Simulation summary

With WC, we obtain for an I substitutional on Se in a sheet of VSe₂ (12.5% I substitution) a net spin moment of the cell of 2.998 μB and a largest spin moment on one atom of 0.811 μB.
With DFT-PBEsol, we obtain for a P substitutional on B (3-fold site) in UNiB₄ in I4/mmm (on 1 of 32 sublattice sites) a substitution energy of 0.47 eV.
Calculations on a S substitutional on Se in Mg₂SeTe in R3m (on 1 of 16 sublattice sites) with optPBE-vdW yield a computed widest gap near the Fermi level of 1.807 eV and a computed gap between filled and empty levels of 1.807 eV.
With SevenNet-0 (machine-learned potential), we obtain for the (100) surface of SmSF in P4/nmm (5.8 Å film) a surface energy of 0.87 J/m2.
Calculations on a N substitutional on O (2-fold site) in CaGa₂As₂O₇ in R32 (on 1 of 21 sublattice sites) with DFT-PBEsol yield a net spin moment of the cell of 1 μB and a largest spin moment on one atom of 0.625 μB.
With DFT-PBEsol, we obtain for a neutral Zn vacancy (site 3 of 3) in Mg2Zn3Se3Te2 in Cm (30-atom cell, from the pure elements) a defect formation energy of 2.92 eV.
Calculations on an Ir substitutional on Cu in L12 AuCu₃ (on 1 of 24 sublattice sites) with DFT-r2SCAN yield a density of states within about 0.4 eV of the Fermi level of 0.297 states/eV per atom.
Calculations on a Fe substitutional on Co in CoNi₂ in I4/mmm (on 1 of 9 sublattice sites) with DFT-PBEsol yield a density of states within about 0.4 eV of the Fermi level of 1.144 states/eV per atom, a spin polarisation near the Fermi level of -61.50 %, a net spin moment of the cell of 26.66 μB and a largest spin moment on one atom of 2.590 μB.